First-principles data

formula	system	theory	remark	result
rupture of the Si–O linkage of Si(OH)F<sub>2</sub>-OSiH<sub>3</sub> (a molecular model of SiO<sub>2</sub>) on attack by HF together with CH3COOH in water	with 3 extra water molecules treated explicitly, 1 mol L⁻¹ preassembled etchant, via an associative pathway	PBE0-D3(BJ)/SMD//B3LYP-D4	this method missed its lab check	free energy of the pre-reaction complex with respect to the isolated reactants at 25 °C 14.9 kJ/mol; activation free energy from the separated reactants to the first transition state (Si–F bond formation) at 25 °C 38.4 kJ/mol; free-energy difference at 25 °C (first intermediate, an adduct, minus separated reactants) 6.6 kJ/mol; Gibbs free energy of the second transition state (H transfer) relative to the separated reactants at 25 °C 28.5 kJ/mol; ΔG of the second intermediate vs. separated reactants (adduct, 25 °C) 29.1 kJ/mol; ΔG of the product complex vs. separated reactants (25 °C) 26.2 kJ/mol
the aqueous cleavage of the Ge-H bond of Ge(SiH3)3-H (a cluster model of SiGe) by HF2⁻	3 further explicit waters, etchant at 1 mol/L, direct path with no adduct	r2SCAN-D4/SMD//B3LYP-D4	this method missed its lab check	free energy of the pre-reaction complex with respect to the isolated reactants at 25 °C 29.6 kJ/mol; ΔG<sub>TS</sub> relative to the free reactants at 25 °C (Ge–F formed, Ge–H broken, H transferred) 127.0 kJ/mol; ΔG of the product complex vs. separated reactants (25 °C) 26.4 kJ/mol
the aqueous cleavage of the Al-N bond of [Al(OH)3-NH2]⁻ (a cluster model of AlN in an alkali) by H3PO4	3 further explicit waters, etchant at 1 mol/L, a path on which the metal first binds the new group	ωB97M-V/C-PCM//B3LYP-D4	this method missed its lab check; includes the metal's uptake of water; the metal may hold too few waters	free energy of the pre-reaction complex with respect to the isolated reactants at 25 °C -93.8 kJ/mol; activation free energy from the separated reactants to the first transition state (Al–O bond formation) at 25 °C -87.1 kJ/mol; ΔG(INT) relative to isolated reactants (bond unbroken, new metal-bound group other than H₂O, T = 25 °C) -116.2 kJ/mol; ΔG of TS2 vs. separated reactants (Al–N cleavage, 25 °C) -104.9 kJ/mol; ΔG of the product complex vs. separated reactants (25 °C) -140.7 kJ/mol
HF<sub>2</sub>⁻-induced splitting of Si(OH)<sub>3</sub>-OSiH<sub>3</sub> (SiO<sub>2</sub> model cluster) at its Si–O bond under aqueous conditions	1 further explicit water, etchant at 1 mol/L, associative path	r2SCAN-D4/SMD//B3LYP-D4	this method missed its lab check; with so few waters the separated reactants lie too high, so the etchant seems too reactive	free energy of the pre-reaction complex with respect to the isolated reactants at 25 °C -2.2 kJ/mol; activation free energy from the separated reactants to the first transition state (Si–F bond formation) at 25 °C 35.3 kJ/mol; ΔG of the adduct intermediate with respect to the separate reactants at 25 °C 17.2 kJ/mol; Gibbs free energy of TS2 (Si–O bond cleavage with H transfer) relative to the separated reactants at 25 °C 33.9 kJ/mol; ΔG of the product complex vs. separated reactants (25 °C) -1.8 kJ/mol
neutral aqueous hydrolysis of Si(OH)<sub>3</sub>–OSiH<sub>3</sub> (a cluster mimicking SiO<sub>2</sub>) at the Si–O bond	1 further explicit water, in pure water, associative path	PBE0-D3(BJ)/SMD//B3LYP-D4	this method missed its lab check	free energy of the pre-reaction complex with respect to the isolated reactants at 25 °C 10.2 kJ/mol; activation free energy from the separated reactants to the first transition state (Si–O bond formation) at 25 °C 101.2 kJ/mol; ΔG of the adduct intermediate with respect to the separate reactants at 25 °C 92.2 kJ/mol; ΔG<sub>TS2</sub> (Si-O breaking + 2 H transfers, T = 25 °C, relative to the free reactants) 109.2 kJ/mol; ΔG of the product complex vs. separated reactants (25 °C) 26.4 kJ/mol
oxidative attack of aqueous H<sub>2</sub>O<sub>2</sub> on the Si–C bond of the SiF<sub>3</sub>-CH<sub>3</sub> cluster used to model a low-κ organosilicate	microsolvated by 3 additional H2O, c(etchant) = 1 mol/L, oxidation in multiple steps	DLPNO-CCSD(T)/CBS//B3LYP-D4 plus ωB97M-V/SMD solvation	this method missed its lab check	free energy of the pre-reaction complex with respect to the isolated reactants at 25 °C 31.6 kJ/mol; ΔG of the adduct intermediate with respect to the separate reactants at 25 °C 64.8 kJ/mol; Gibbs energy of the second transition state relative to the separated reactants (C-O forms, Si-C breaks and O-O breaks, 25 °C) 135.4 kJ/mol; ΔG of the product complex vs. separated reactants (25 °C) -304.0 kJ/mol
aqueous-phase hydrolysis of the Zr-O linkage by H<sub>3</sub>O⁺ in the Zr(OH)<sub>2</sub>F-OZr(OH)<sub>3</sub> cluster representing ZrO<sub>2</sub>	1 M etchant, +3 explicit H2O, hydrolytic cleavage	ωB97M-V/SMD//B3LYP-D4	this method missed its lab check; includes the metal's uptake of water; the metal may hold too few waters; forms with a further bridge, which can be much lower, were left out	free energy of the pre-reaction complex with respect to the isolated reactants at 25 °C -118.0 kJ/mol; Gibbs free energy of activation for Zr–O bond cleavage at 25 °C relative to the separated reactants -57.0 kJ/mol; ΔG of the product complex vs. separated reactants (25 °C) -81.2 kJ/mol
aqueous cleavage of the B-O bond of [B(OH)3-OSiH3]⁻ (a cluster model of borosilicate glass) by HF with H3O⁺	3 further explicit waters, etchant at 1 mol/L, its parts already together, dissociative path	LC-ωPBE-D3(BJ)/SMD//B3LYP-D4	this method missed its lab check	free energy of the pre-reaction complex with respect to the isolated reactants at 25 °C -31.5 kJ/mol; Gibbs energy of the first transition state relative to the separated reactants (B-O breaks, 25 °C) -4.1 kJ/mol; Gibbs free energy of the intermediate (bond cleaved, nothing in its place) relative to the separated reactants at 25 °C -41.8 kJ/mol; free energy of the B–F bond-forming/H-transfer transition state TS2 at 25 °C relative to the reactants at infinite separation -6.8 kJ/mol; ΔG of the product complex vs. separated reactants (25 °C) -40.6 kJ/mol